WNb6TaC4 (P3m1, #156) by PET-OMAD-S (machine-learned potential) → elastic constant C44 44.87 GPa, Poisson's ratio (Hill average) 0.343, longitudinal speed of sound in a polycrystal 5.520 km/s, transverse speed of sound in a polycrystal 2.697 km/s, elastic Debye temperature 378.0 K
C10H7N3 (P-1, #2), under biaxial strain of +2.4% in the (010) plane, other dimensions fixed by PET-MAD-S 1.6+D3(BJ) (machine-learned potential) → energy relative to the unstrained cell 0.921 meV/atom, mean in-plane stress, positive in tension 0.542 GPa
Pb2RuTaO6 (P4/mmm), at 15 GPa by TM → net magnetic moment 0.10 μB per atom
NiCoAs (P4/nmm, #129) by GGA-PBEsol → volume 12.0 Å³ per atom
InPt2Ti2Sb (I-42d, #122), ε_biax = +1.2% in the (001) plane by HSE → lattice constant a 6.233 Å, lattice constant c 12.21 Å, density 10.11 g/cm³, mean distance to the nearest neighbour 2.670 Å, shortest distance from Ti to its first shell of neighbours 2.676 Å, longest distance from Ti to its first shell of neighbours 3.117 Å
AlInCu2O4 (P2/m, #10), at 1.5 GPa by HSE → theoretical smallest direct gap 2.709 eV
Li3NaK8As4 (Imm2, #44), at the lattice parameters of K8NaLi3P4 by r²SCAN → mean electron effective mass 0.19 electron masses
Ir2Ga2Ge (P-3m1) by r²SCAN → volume 15.9 Å³ per atom
Cr2Hf3C4N (R3m, #160) by rMS-RPBEl (remark: doubtful: it includes the strain energy of another functional's geometry) → formation energy -0.58 eV per atom
CoVGe (P4/nmm, #129) by GGA-PBEsol → formation energy -0.08 eV per atom
Co3MnGe2O8 (Imma, #74) by r²SCAN → theoretical gap between filled and empty bands at the mesh's k-points, which can be wider than the band gap (0 if under 0.1 eV) 0.62 eV
FeTi4Zr2As2 (Amm2, #38) by PBEsol+DMFT → largest lasting moment of a d shell in the paramagnet 0.235 μB, largest instantaneous moment of a d shell 1.747 μB, mass enhancement of the quasiparticles 1.225